Crystal, System, Method, Remark, Result
"methylated a-SiO2 representing SiOCH, with surface densities of 2.8 nm⁻² for Si-CH3 and 1.4 nm⁻² for OH", "reaction O-H* + hexyne → O-(hexyne·H)* (hexyne = 3-hexyne), 1.45 nm² cell", r2SCAN+rVV10, one patch of a glass that a learned potential made; the slab may have a lower form, "dTS(H–C) of the bond formed in the reaction 1.19 angstrom; dTS(C–O) of the bond formed in the reaction 2.29 angstrom; dTS(O–H) of the bond cleaved in the reaction 1.59 angstrom; lower limit on the imaginary-mode wavenumber at the TS 930 1/cm; ZPE correction to the transition-state energy, relative to the separated reactants -0.08 eV"
AlN(10-10) surface with one NH2 bonded to each topmost Al atom and one H to each topmost N atom, "reaction N-H* + GaMe3 → N-GaMe2* + CH4 (first ligand exchange), 0.93 nm² cell", r2SCAN+rVV10, -, TS bond length of the new H-C bond 1.44 angstrom; TS bond length of the new Ga-N bond 1.93 angstrom; TS bond length of the scissile N-H bond 1.32 angstrom; TS bond length of the scissile Ga-C bond 2.23 angstrom; imaginary wavenumber of the transition state (lower limit) 1154 1/cm
amorphous TiO2 surface bearing 4.1 OH groups per nm², "reaction O-H* + Hf(MeCp)2Me(OMe) → O-Hf(MeCp)2(OMe)* + CH4 (Hf(MeCp)2Me(OMe) = methoxo(methyl)bis(methylcyclopentadienyl)hafnium), 1.46 nm² cell", r2SCAN+rVV10, one patch of a glass that a learned potential made, dTS(H–C) of the bond formed in the reaction 1.49 angstrom; dTS(Hf–O) of the bond formed in the reaction 2.23 angstrom; dTS(O–H) of the bond cleaved in the reaction 1.10 angstrom; dTS(Hf–C) of the bond cleaved in the reaction 2.51 angstrom; lower limit on the imaginary-mode wavenumber at the TS 699 1/cm
β-Si3N4(0001) substrate with reactive-site densities of 6.0 NH2/nm² and 6.0 NH/nm², "reaction N-H* + SiMe3Cl → N-SiMe2Cl* + CH4 (first ligand exchange), 1.50 nm² cell", r2SCAN+rVV10, -, "transition-state interatomic distance of the H–C bond made in the reaction 1.50 angstrom; transition-state interatomic distance of the Si–N bond made in the reaction 1.84 angstrom; TS bond length of the N–H bond that is cleaved 1.23 angstrom; TS bond length of the Si–C bond that is cleaved 2.32 angstrom; lower bound on ν‡ (imaginary mode, absolute value) 1279 1/cm"
a-InGaZnO4 slab with a surface OH concentration of 6.9 per nm², "reaction O-H* + SnMe4 → O-SnMe3* + CH4 (first ligand exchange), 1.16 nm² cell", r2SCAN+rVV10, one patch of a glass that a learned potential made, TS bond length of the new H-C bond 1.27 angstrom; TS bond length of the new Sn-O bond 2.85 angstrom; TS bond length of the scissile O-H bond 1.41 angstrom; TS bond length of the scissile Sn-C bond 2.39 angstrom; imaginary wavenumber of the transition state (lower limit) 742 1/cm
hydroxylated rutile-SnO2(110) carrying 4.7 terminal OH nm⁻² and 4.7 bridging OH nm⁻², "reaction O-H* + GaEt3 → O-GaEt2* + C2H6 (first ligand exchange), 1.29 nm² cell", r2SCAN+rVV10, other bonds change too; sensitive to the slab's thickness, "transition-state interatomic distance of the H–C bond made in the reaction 1.50 angstrom; transition-state interatomic distance of the Ga–O bond made in the reaction 2.00 angstrom; TS bond length of the O–H bond that is cleaved 1.17 angstrom; TS bond length of the Ga–C bond that is cleaved 2.19 angstrom; lower bound on ν‡ (imaginary mode, absolute value) 759 1/cm"